Calculated properties

formula, symmetry, system, theory, remark, surface formation energy [J m-2]
W4TiSiB2(100), I4/mcm, -, DFT (r2SCAN), -, 3.41
Hf9Ta10O16H13, I-4m2, (107) surface, r2SCAN+rVV10, -, 1.99
ZnGe2(NH3)2(CH3)2SeS3(100), P1, -, DFT (r2SCAN), may be polar, 0.19
MnTi10HfB24(043), Cmmm, -, DFT (r2SCAN), -, 3.07
BiNbReO6, P21/c, (011) surface, DFT (r2SCAN), -, 1.04
CuY3Te5(201), Cm, -, DFT (r2SCAN), may be polar, 0.38
SnMn3Nb12(331), Fm-3, -, DFT (r2SCAN), -, 2.45
CaY2S4, Cmmm, (201) surface, r2SCAN+rVV10, -, 0.53
FeSi(201), C2/m, -, DFT (r2SCAN), -, 1.91
Zn2Ge5(NH2)4S10, I-4, (001) surface, DFT (r2SCAN), -, 0.09
MgB12H10(031), Imma, -, DFT (r2SCAN), may be polar, 0.66
full-Heusler VCo2Si(110), -, -, DFT (r2SCAN), -, 2.46
Al2Ru3MnZr6O2(01-12), R-3m, -, DFT (r2SCAN), -, 2.12
T2-Al2MgC2(01-12), -, -, r2SCAN+rVV10, -, 1.94
MnV5Nb2SiB4(110), I4cm, spin polarization neglected, DFT (r2SCAN), -, 3.37
CuAgI2(112), I-42d, -, r2SCAN+rVV10, -, 0.24